Simulation summary

Ru(0001)-(2×2) with 0.25 ML of O in hcp sites, C atom (bonded to H, C and N, and to Ru of the surface; one of 2 alike) of intact adsorbed 1,3-dimethylimidazol-2-ylidene, coverage 0.99 × 10¹⁴ cm⁻² / r2SCAN on r2SCAN+rVV10 geometries (remark: a bond of the surface opens) / Bader charge on C in the ground state 0.20 e / Bader atomic charge q(C) in the core-hole final state, hole charge counted -0.80 e / extra electrons in the adsorbate's Bader volumes with the core hole relative to the ground state (overestimate of charge transfer) 0.84